Computed values

Calculations on ordered Si$_{0.5}$Ge$_{0.5}$S$_{2}$ (No. 49) (m/n superlattice, m = 1, n = 1) with r²SCAN+D3(BJ) yield a direction-averaged hole mass m$_{h}$ (harmonic mean) of 1.760 m0.
Calculations on Bi$_{2}$ScAlO$_{6}$ (No. 160) (m/n superlattice, m = 2, n = 2) with GGA-PBEsol yield a direction-averaged hole mass m$_{h}$ (harmonic mean) of 1.596 m0.
With GGA-PBEsol, we obtain for RbLiS (No. 129) a direction-averaged hole mass m$_{h}$ (harmonic mean) of 1.044 m0.
Calculations on Mg2SnGeO6 (Cm) (1 + 1 superlattice) with r2SCAN meta-GGA (remark: doubtful) yield a direction-averaged hole mass m$_{h}$ (harmonic mean) of 4.553 m0.
With GGA-PBEsol, we obtain for CuAu-ordered GaP$_{0.5}$As$_{0.5}$ (No. 115) a direction-averaged hole mass m$_{h}$ (harmonic mean) of 0.143 m0.
Calculations on smithsonite (ZnCO3) (R-3c) with PW91 yield a direction-averaged hole mass m$_{h}$ (harmonic mean) of 1.671 m0.
With PW91, we obtain for tetragonal BaO2 (I4/mmm) a direction-averaged hole mass m$_{h}$ (harmonic mean) of 2.875 m0.
Calculations on HfSi$_{2}$C$_{3}$ (No. 186) with SCAN yield a direction-averaged hole mass m$_{h}$ (harmonic mean) of 0.516 m0.
Calculations on BaSrCa$_{2}$N$_{2}$Cl$_{2}$ (No. 160) (m/n superlattice, m = 1, n = 1) with r²SCAN+rVV10 (remark: doubtful) yield a direction-averaged hole mass m$_{h}$ (harmonic mean) of 4.118 m0.
Calculations on NaLiBi$_{2}$Te$_{4}$ (No. 51) (m/n superlattice, m = 2, n = 2) with GGA-PBEsol (remark: doubtful: differences from other cells or methods may come from unequal k-meshes, smearings or other settings) yield a direction-averaged hole mass m$_{h}$ (harmonic mean) of 0.543 m0.
Calculations on Na$_{2}$BiSbS$_{3}$Te (No. 8) (m/n superlattice, m = 1, n = 1) with MS2 yield a direction-averaged hole mass m$_{h}$ (harmonic mean) of 0.664 m0.
Calculations on SrMgZnN$_{2}$ (No. 10) (m/n superlattice, m = 1, n = 1) with GGA-PBE yield a direction-averaged hole mass m$_{h}$ (harmonic mean) of 0.357 m0.
With DFT-LDA, we obtain for B1 barium selenide a direction-averaged hole mass m$_{h}$ (harmonic mean) of 0.447 m0.
With r²SCAN+D3(BJ), we obtain for In$_{3}$GaSe$_{2}$S$_{2}$ (No. 156) a direction-averaged hole mass m$_{h}$ (harmonic mean) of 0.324 m0.
With GGA-PBEsol, we obtain for ScInGa$_{2}$O$_{6}$ (No. 164) (m/n superlattice, m = 1, n = 1) a direction-averaged hole mass m$_{h}$ (harmonic mean) of 2.254 m0.
With GGA-PBEsol, we obtain for MgHg$_{2}$Se$_{3}$ (No. 5) (remark: doubtful) a direction-averaged hole mass m$_{h}$ (harmonic mean) of 0.527 m0.